ZrTiRh (space group P4/nmm)
functional: hybrid DFT (HSE06)
formation energy: -0.7 eV/atom

TaNb3C2N2 (space group P-6m2)
functional: PBEsol+SOC
density of states within about 0.2 eV of the Fermi level: 0.414 states/eV per atom

Mo2CuC (space group P63/mmc)
functional: SevenNet-l3i5 (machine-learned potential)
elastic constant C44: 74.05 GPa
Poisson's ratio (Hill average): 0.364
longitudinal speed of sound in a polycrystal: 5.671 km/s
transverse speed of sound in a polycrystal: 2.626 km/s
elastic Debye temperature: 372.3 K

Ta2WMo intermetallic (space group No. 225)
functional: rMS-RPBEl
density of states within about 0.2 eV of the Fermi level: 0.678 states/eV per atom
mean Fermi velocity: 7.086 10⁵ m/s